DFT results

NaGa(SO4)2 in C2/m / r²SCAN / hole effective mass along a direction 14° from [10−1] 1.6 m0 / b-axis hole mass mh,b 1.6 m0 / hole effective mass along a direction 7° from [101] 12 m0
Cs4B2O5 in #8 / r²SCAN / hole effective mass at 14° from the normal to the ab plane 7.5 m0 / b-axis hole mass mh,b 30 m0 / m* of holes at 14° from the a-axis 45 m0
Sr4GeN4 in #15 / r²SCAN / effective mass of holes at 4° to the bc-plane normal 0.98 m0 / hole effective mass mh* at 4° from [001] 3.3 m0 / b-axis hole mass mh,b 37 m0
Cu3(PO4)F3 in #146 / r²SCAN / mh (∥ ab) 38 m0 / hole effective mass along the c axis 12 m0
Gd4OsCl4 in C2/c / r2SCAN+rVV10 / hole effective mass along the c axis 0.75 m0 / mh* (∥ a) 9.8 m0 / b-axis hole mass mh,b 11 m0
PbLa2I2 in #164 / r2SCAN+rVV10 / mh (∥ ab) 1.1 m0 / hole effective mass along the c axis 15 m0
LiTaO3 in #62 / r²SCAN / b-axis hole mass mh,b 1.4 m0 / mh* (∥ a) 5.0 m0 / hole effective mass along the c axis 7.9 m0
KNa2SbCl6 in #146 / r2SCAN+rVV10 / mh (∥ ab) 18 m0
BeO in #87 / r²SCAN / mh (∥ ab) 3.7 m0 / hole effective mass along the c axis 0.79 m0
CsTmS2 in #166 / r2SCAN+rVV10 / mh (∥ ab) 0.65 m0 / hole effective mass along the c axis 4.9 m0
tetragonal double perovskite Sr2ZnWO6 / r²SCAN / mh (∥ ab) 0.90 m0 / hole effective mass along the c axis 1.7 m0
KPb2LaSe4 in P2/m / r2SCAN+rVV10 / effective mass of holes at 6° to the bc-plane normal 0.52 m0 / hole effective mass mh* at 6° from [001] 0.93 m0 / b-axis hole mass mh,b 1.6 m0
CaAu2GeS4 in I222 / r2SCAN+rVV10 / b-axis hole mass mh,b 0.37 m0 / hole effective mass along the c axis 0.48 m0 / mh* (∥ a) 1.7 m0
HgCdS2 in Pmn21 / r2SCAN+rVV10 / mh* (∥ a) 0.53 m0 / b-axis hole mass mh,b 1.1 m0 / hole effective mass along the c axis 1.4 m0
Li2Zr(PO4)2 in #147 / r²SCAN / mh (∥ ab) 7.6 m0 / hole effective mass along the c axis 5.0 m0
Ag2GeTe3 in Cmc21 / r2SCAN+rVV10 / hole effective mass along the c axis 0.36 m0 / b-axis hole mass mh,b 0.71 m0 / mh* (∥ a) 1.5 m0
Cs2CuVS4 in #70 / r2SCAN+rVV10 / mh* (∥ a) 0.91 m0 / b-axis hole mass mh,b 5.0 m0 / hole effective mass along the c axis 43 m0
Ba3Mn3N5 in #2 / r²SCAN / hole effective mass mh* at 4° from [001] 1.2 m0 / effective mass of holes at 15° to the ac-plane normal 8.7 m0 / m* of holes at 22° from the a-axis 22 m0
DyBi2O4Br in #123 / r²SCAN / mh (∥ ab) 1.1 m0 / hole effective mass along the c axis 0.89 m0
CaAc2H8 in #71 / r²SCAN / mh* (∥ a) 0.31 m0 / hole effective mass along the c axis 0.85 m0 / b-axis hole mass mh,b 1.8 m0
CsTl2OsCl8 in #10 / r2SCAN+rVV10 / hole effective mass along a direction 6° from [101] 0.71 m0 / b-axis hole mass mh,b 1.0 m0 / hole effective mass along a direction 4° from [10−1] 7.2 m0
CsLiSbCl6 in #149 / r2SCAN+rVV10 / mh (∥ ab) 24 m0
La2MnO5 in #14 / r2SCAN+U / b-axis hole mass mh,b 4.1 m0 / hole effective mass mh* at 8° from [001] 4.2 m0 / effective mass of holes at 8° to the bc-plane normal 10 m0
ordered Cd0.5Zn0.5O in #115 / r²SCAN / mh (∥ ab) 1.3 m0 / hole effective mass along the c axis 1.5 m0